Simulation summary

formula	symmetry	case	theory	remark	result
Ni4Pd8PtCo3	R3m	at 8 GPa	PBEsol	-	net magnetization 0.7 μB/atom
AlB3N4	Imm2	-	r²SCAN+rVV10	-	calculated smallest valence-to-conduction band gap at the same k-point 3.188 eV
ZrSiC2	P3m1	-	PBE	-	formation energy per atom -0.1 eV per atom
NbHfC2	P4/mmm	-	PET-OMAD-S (machine-learned potential)	-	bulk elastic modulus 254 GPa
As2AlB3N6	P3m1	at 4 GPa	PBE+D3(BJ)	-	volume 10 Å³/atom
CoMnCS	Pmn21	-	MACE-MPA-0 (machine-learned potential)	doubtful: it relaxed to a cell whose proportions differ from the given one's by over 8%	bulk elastic modulus 111 GPa
InTe2	P-3m1	+1% biaxial strain in the (001) plane	PBE	-	lattice strain perpendicular to the (001) planes -1.140 %
Ni3Co2Fe5	P2/m	+1% uniaxial strain along [010]	PBEsol	-	calculated bandgap 0.0 eV